First-principles data

1. trigonal ordered In0.75Ga0.25Se in #156, +5.4% shear strain between [1-100] and [0001]: HSE06@PBE calculated E_g^dir 0.918 eV
2. cubic Ba2AgSb in #225: PBE+D3(BJ) calculated E_g^dir 0.541 eV
3. monoclinic YLuSi2O7 in #5: PBEsol calculated E_g^dir 4.830 eV
4. orthorhombic ordered Ga0.75Al0.25As in #38, at 1.5 GPa: GLLB-SC calculated E_g^dir 1.480 eV [experimental value: Ga0.75Al0.25As (alloy, F-43m): band gap 1.81 eV (film, 300 K, direct, reflectivity)]